First-principles data

PET-MAD-S 1.6 (machine-learned potential) predicts that Pt2Bi3Sb (space group R-3) has a c44 of 40.93 GPa.